First-principles data

CSi3 in P3m1, -1.2% uniaxial strain along [0001]
functional: GGA-PBE
atomic volume: 15.0 Å^3/atom

BiRuO3 in R3m
functional: MACE-MPA-0 (machine-learned potential)
stiffness matrix element C44: 45.19 GPa
νH: 0.338
longitudinal sound velocity vl (polycrystalline): 4.444 km/s
S-wave velocity of the polycrystalline material: 2.200 km/s
Debye temperature from elastic constants: 308.9 K